Simulation summary

VPtAl<sub>2</sub> (No. 123) / DFT-PBEsol / formation energy -0.61 eV atom⁻¹